Computed values

Crystal	Symmetry	Method	Calculated band gap [eV]
MgSe2	Pnnm	GLLB-SC	2.2